TaLiSe2 [R3m, no. 160], temperature: 300 by r²SCAN+rVV10 => lattice thermal conductivity in its best direction at 300 K by the Boltzmann equation in r2SCAN 10.32 W/(m K), mean lattice thermal conductivity with one isotope of each element at 300 K by the Boltzmann equation in r2SCAN 8.11 W/(m K), share of the heat-carrying phonons' scattering that is by four-phonon collisions at 300 K by the Boltzmann equation in r2SCAN 8.3 %, free path beyond which half of the heat is carried at 300 K by the Boltzmann equation in r2SCAN 34.4 nm, lattice thermal conductivity along a at 300 K by the Boltzmann equation in r2SCAN 10.32 W/(m K), lattice thermal conductivity along b at 300 K by the Boltzmann equation in r2SCAN 10.32 W/(m K)
MoZnN2 [P6_3mc, no. 186], (10-10) surface plane by r²SCAN+rVV10 => surface energy 2.92 J/m²
X1-Lu2SiO5 by DFT (r2SCAN) => lattice thermal conductivity in its best direction at 300 K by the Boltzmann equation in r2SCAN 4.70 W/(m K)
Os2RuHf3 [P-3m1, no. 164] by phonons alone in r²SCAN, at 300 K => mean free path of electrons at 300 K in r2SCAN 68.6 nm
CsNaSn2Sb2 [P3m1], temperature: 600, bands: hse06, carriers: electrons, doping: 19 by strained cells' stresses (r²SCAN+rVV10) => longitudinal modulus, as AMSET was given it 46 GPa
AlGaK2O4 [Pbca, no. 61] by hybrid DFT (HSE06) => calculated band gap 5.30 eV
RbNaAl2Bi2Sb6 [Pmn21], temperature: 300 by Boltzmann equation in PET-MAD, on a structure that the potential relaxed and DFT didn't => share of the lattice thermal conductivity that is tunnelling between modes at 300 K by the Boltzmann equation in a learned potential 17.67 %, share of the heat-carrying phonons' scattering that is by four-phonon collisions at 300 K by the Boltzmann equation in a learned potential 22.5 %, free path beyond which half of the heat is carried at 300 K by the Boltzmann equation in a learned potential 7.4 nm, lattice thermal conductivity along a at 300 K by the Boltzmann equation in a learned potential 1.01 W/(m K), lattice thermal conductivity along b at 300 K by the Boltzmann equation in a learned potential 0.29 W/(m K), lattice thermal conductivity along c at 300 K by the Boltzmann equation in a learned potential 0.31 W/(m K)
Sn5CuNi4Ti4Sc [R3m, no. 160] by hybrid DFT (HSE06) => formation energy -0.57 eV per atom
SnGaPt2 [P6_3/mmc, no. 194] by DFT (r2SCAN) => bulk modulus 153 GPa
Bi4Hf3CsTe [P6/mmm, no. 191] by DFT (r2SCAN) => shear modulus 14 GPa, Young's modulus 36 GPa
SnCd5Li6Sb4 [I-4, no. 82], (132) surface plane by r²SCAN+rVV10 => surface energy 0.50 J/m²
Sr2InO4H3 [R3m, no. 160] by hybrid DFT (HSE06) => calculated band gap 2.15 eV
Mg2IrTcO6 [P21/c], temperature: 300 by Boltzmann equation in r²SCAN => mean width of the phonons, as a share of their frequency, at 300 K by the Boltzmann equation in r2SCAN 3.10 %, share of the lattice thermal conductivity that is tunnelling between modes at 300 K by the Boltzmann equation in r2SCAN 16.48 %
SnRa3 [Pnma, no. 62], (011) surface plane by DFT (r2SCAN) => work function 2.29 eV
Mg2W3O8 [P63mc] by r²SCAN+U => net magnetic moment 0.00 μB per atom
Sn23O44 [P2/m, no. 10], gap: G0W0, wavelength: 589, thickness: 500 by DFT (r2SCAN) => calculated Kane energy of the transition across the least direct gap 0.51 eV